Calculations on a cadmium substitutional on gallium (CdGa) (site 1 of 2) in Cs₃GaP₂ (P2₁/c) (1-in-8 replacement) with SevenNet-l3i5 (machine-learned potential) yield an energy of substitution of 1.06 eV.

Calculations on a germanium substitutional on indium (GeIn) (site 2 of 3) in In₃PAs₂ (P2₁) (1-in-12 replacement) with r2SCAN+D3(BJ)-ATM+SOC (remark: doubtful: it includes the strain energy of another functional's geometry) yield an energy of substitution of 1.47 eV.

With DFT (r2SCAN), we obtain for Sn substituting for In (site 2 of 2) in Ti4AuIn3 (P4/mmm) (1 in 12) an energy of substitution of -0.03 eV.

With hybrid DFT (HSE06), we obtain for Te substituting for Sb (site 4 of 5) in Ga3Al3PSb5 (Pmm2) (1 in 10) (remark: doubtful: it includes the strain energy of another functional's geometry) an energy of substitution of 0.57 eV.

With r2SCAN-L, we obtain for an iridium substitutional on ruthenium (IrRu) in RuNiCu (P3m1) (1-in-9 replacement) (remark: doubtful: it includes the strain energy of another functional's geometry) an energy of substitution of -0.40 eV.

Calculations on a zirconium substitutional on hafnium (ZrHf) (site 1 of 3) in Hf₅N₄ (R-3m) (1-in-20 replacement) with hybrid DFT (HSE06) yield an energy of substitution of -0.19 eV.

Calculations on a manganese substitutional on cobalt (MnCo) (next to 4 Co and 8 Pt) in FeCo₃Pt₄ (I4/mmm) (1-in-12 replacement) with DFT-PBEsol yield an energy of substitution of -0.48 eV.

With SevenNet-l3i5 (machine-learned potential), we obtain for Al substituting for In in La4RhIn (C2/c) (1 in 4) an energy of substitution of 0.27 eV.

Calculations on a sodium substitutional on zirconium (NaZr) (site 1 of 2) in Hf₄Zr₃Ti (Pmn2₁) (1-in-12 replacement) with DFT (r2SCAN) yield an energy of substitution of 2.03 eV.

With DFT (r2SCAN), we obtain for Al substituting for Si (site 7 of 8) in RuCoNi6Si8 (Pm) (1 in 16) an energy of substitution of 0.07 eV.

Calculations on a tantalum substitutional on niobium (TaNb) (4-fold site) in Nb₃S (C2) (1-in-24 replacement) with DFT-PBEsol yield an energy of substitution of 0.33 eV.

With hybrid DFT (HSE06), we obtain for a zirconium substitutional on yttrium (ZrY) (8-fold site) in Mn5Si3-type Y₅Si₃ (1-in-20 replacement) (remark: doubtful: it includes the strain energy of another functional's geometry) an energy of substitution of 0.32 eV.

With hybrid DFT (HSE06), we obtain for a cobalt substitutional on copper (CoCu) (next to 8 Al and 2 Ru) in RuIrCu₂Al₈ (P422) (1-in-8 replacement) an energy of substitution of -0.48 eV.

Calculations on a selenium substitutional on iodine (SeI) in cubic LiI (1-in-27 replacement) with PET-OMat-S (machine-learned potential) yield an energy of substitution of 0.59 eV.

Calculations on Cr substituting for Ta (site 1 of 2) in 6R-TaSe2 (R3m) (1 in 8) with r2SCAN+rVV10 (remark: doubtful: it includes the strain energy of another functional's geometry) yield an energy of substitution of 0.32 eV.

Calculations on a hafnium substitutional on lead (HfPb) in rock-salt PbSe (Fm-3m) (1-in-16 replacement) with SOGGA (remark: doubtful: it includes the strain energy of another functional's geometry) yield an energy of substitution of -0.60 eV.